Computed values

## orthorhombic Rb2Se3 (Cmc2_1)
r²SCAN+rVV10 results
crystal density: 4.10 g/cm^3
energy relative to the most stable decomposition products: -39 meV atom⁻¹
crystal binding energy relative to isolated atoms: 2.92 eV per atom

## CsBaP (P4/nmm)
DFT-r2SCAN results
crystal density: 3.87 g/cm^3
energy relative to the most stable decomposition products: 33 meV atom⁻¹
crystal binding energy relative to isolated atoms: 2.89 eV per atom

## tetragonal Gd2O2Te (I4/mmm)
DFT-r2SCAN results
crystal density: 7.95 g/cm^3
energy relative to the most stable decomposition products: -147 meV atom⁻¹
crystal binding energy relative to isolated atoms: 6.39 eV per atom

## tetragonal Cs5Pt4Tl (I4mm)
DFT-r2SCAN results
crystal density: 4.92 g/cm^3
crystal binding energy relative to isolated atoms: 2.69 eV per atom
density of states at the Fermi level: 0.191 per eV per atom

## TlCoCl3 (P63/mmc)
r²SCAN+U results
crystal density: 4.96 g/cm^3

## monoclinic Cs4NiSn4 (C2/c)
DFT-r2SCAN results
crystal density: 4.72 g/cm^3
energy relative to the most stable decomposition products: 83 meV atom⁻¹
crystal binding energy relative to isolated atoms: 2.56 eV per atom

## cubic Cs2KAgF6 (Fm-3m)
DFT-r2SCAN results
crystal density: 4.48 g/cm^3
energy relative to the most stable decomposition products: -39 meV atom⁻¹
crystal binding energy relative to isolated atoms: 3.41 eV per atom

## trigonal Mg2ZnS3 (P-3m1)
r²SCAN+rVV10 results
crystal density: 3.42 g/cm^3
crystal binding energy relative to isolated atoms: 3.78 eV per atom

## BaIn (Cmcm)
DFT-r2SCAN results
crystal density: 5.74 g/cm^3
energy relative to the most stable decomposition products: -43 meV atom⁻¹
crystal binding energy relative to isolated atoms: 2.80 eV per atom
density of states at the Fermi level: 0.27 per eV per atom

## Ca2Mn(AsO4)2·2H2O (P21/c)
r²SCAN+U+rVV10 results
crystal density: 3.67 g/cm^3
energy relative to the most stable decomposition products: -19 meV atom⁻¹
measured: density = 3.67 g/cm³ (brandtite)

## MoP2O7 (C2)
DFT-r2SCAN results
crystal density: 3.73 g/cm^3
energy relative to the most stable decomposition products: 20 meV atom⁻¹
crystal binding energy relative to isolated atoms: 5.45 eV per atom

## orthorhombic MgRuGe (Pnma), no spin
DFT-r2SCAN results
crystal density: 6.74 g/cm^3
crystal binding energy relative to isolated atoms: 4.30 eV per atom
density of states at the Fermi level: 0.405 per eV per atom